First-principles data

Calculations on Ta3VO10 [Cm, No. 8] with DFT-HSE06 yield a computed smallest direct gap of 2.067 eV. With DFT-r2SCAN, we obtain for ScInN2 [Pmn21] (+1.6% uniaxial strain along [001]) a computed smallest direct gap of 1.868 eV. Calculations on YSc2GaN4 [C2/m, No. 12] with DFT-PBE yield a computed smallest direct gap of 0.474 eV. With HSE06@PBE, we obtain for Ag6GeMoS8 [Pm, No. 6] a computed smallest direct gap of 1.817 eV.